Calculated properties

According to r2SCAN molecular dynamics, the recoil ejection of GeCl from the surface of (2×1)-reconstructed Si₀.₅Ge₀.₅(100) surface with every dimer atom capped by a single Cl (kick 50° from the outward normal at a random open azimuth to the group GeCl as a whole, which has 2 Ge-Ge and 1 Ge-Si bonds to the surface and whose Ge lies 2.05 Å below the highest atom, 1.22 nm² cell at 0 K, one trajectory after a recoil of 8.153 eV) has a magnetic moment within the GeCl's atomic spheres (at 216.6 fs) of 0.15 μB, a magnetic moment within the GeCl's atomic spheres (at 254.24 fs) of 0.20 μB, a magnetic moment within the GeCl's atomic spheres (at 293.99 fs) of 0.20 μB, a magnetic moment within the GeCl's atomic spheres (at 345.49 fs) of 0.28 μB and a magnetic moment within the GeCl's atomic spheres (at 405.11 fs) of 0.36 μB.